Calculated properties

MgZnTe2 (P3m1, #156); PBE; theoretical smallest valence-to-conduction band gap at the same k-point 1.218 eV
Co3Ni2Pd (P-3m1, #164); PBE; theoretical density 9.413 g/cm^3; mean nearest-neighbour distance 2.486 Å; unit cell dimension a 2.566 Å; lattice parameter c 12.40 Å; ⟨d⟩ from the Pd site to its 12 NNs 2.621 Å